Relaxed structures from a DFT study of the aqueous oxidation of the Si-Si bond of SiH2-SiH2 in the ring SiH2(SiH2)4 (a cluster model of amorphous silicon) by H2O2; 3 further explicit waters

They can include metastable forms and fragments. Learned potentials proposed many of the starting structures.

The reactants' complex (18 H, 5 O and 5 Si atoms, singlet), relaxed in B3LYP-D4 in a continuum of water:
28
pbc="F F F"
Si -0.382 1.431 -2.09
Si -1.021 1.732 0.157
Si 0.944 1.979 1.438
Si 2.794 1.744 -0.008
Si 1.972 1.328 -2.176
O 0.9 -0.888 -0.111
O 0.716 -2.007 -1.001
O -1.966 -2.195 -1.074
O -2.489 -2.003 1.649
O 0.227 -2.031 2.222
H -0.861 2.584 -2.905
H -0.999 0.205 -2.665
H -1.841 0.594 0.649
H -1.859 2.96 0.286
H 0.995 0.963 2.525
H 0.97 3.32 2.086
H 3.689 0.646 0.446
H 3.599 3 0.004
H 2.486 2.357 -3.125
H 2.434 0.005 -2.676
H -2.868 -1.14 1.884
H 0.722 -1.296 0.782
H -0.278 -2.06 -1.084
H -2.352 -1.421 -1.511
H -3.084 -2.659 2.046
H -2.228 -2.112 -0.127
H 0.528 -2.951 2.28
H -0.748 -2.088 2.097

The products' complex (18 H, 5 O and 5 Si atoms, singlet), relaxed in B3LYP-D4 in a continuum of water:
28
pbc="F F F"
Si -0.368 -0.424 3.109
Si -1.471 -1.595 1.394
Si 0.193 -2.406 -0.057
Si 2.356 -0.227 0.499
Si 1.148 1.041 2.07
O 1.292 -1.187 -0.355
O -1.873 2.042 -0.802
O 0.606 2.602 -1.843
O 0.686 0.056 -2.895
O -2.059 -0.067 -2.561
H 0.4 -1.399 3.931
H -1.32 0.293 4
H -2.289 -2.721 1.923
H -2.366 -0.664 0.656
H -0.337 -2.826 -1.377
H 0.909 -3.552 0.563
H 3.343 -1.101 1.186
H 3.065 0.607 -0.502
H 2.076 1.672 3.048
H 0.392 2.114 1.37
H 1.011 -0.447 -2.124
H -1.79 1.752 0.119
H -0.957 2.304 -1.072
H 1.332 2.715 -1.211
H -0.294 -0.059 -2.852
H 0.744 1.705 -2.24
H -2.084 0.644 -1.873
H -2.343 -0.872 -2.104

An intermediate (18 H, 5 O and 5 Si atoms, singlet), relaxed in B3LYP-D4 in a continuum of water:
28
pbc="F F F"
Si 1.851 2.025 1.392
Si -0.499 2.247 1.51
Si -1.24 0.017 1.536
Si 0.586 -1.436 1.204
Si 2.328 -0.154 2.139
O -1.452 0.031 -0.504
O -2.623 0.773 -0.946
O -1.536 -2.201 -1.898
O 0.432 0.772 -2.195
O 0.443 -1.488 -3.238
H 2.615 3.087 2.105
H 2.252 2.087 -0.046
H -0.851 2.976 2.763
H -0.961 3.091 0.372
H -2.692 -0.345 1.533
H -1.047 -0.105 3.073
H 0.415 -2.714 1.955
H 0.96 -1.797 -0.192
H 3.691 -0.607 1.738
H 2.263 -0.203 3.627
H -3.347 0.337 -0.458
H -2.354 -2.212 -2.42
H -1.584 -1.377 -1.316
H 0.549 -0.511 -2.826
H 1.238 1.021 -1.716
H -0.263 0.577 -1.492
H -0.398 -1.881 -2.72
H 1.224 -2.01 -2.981
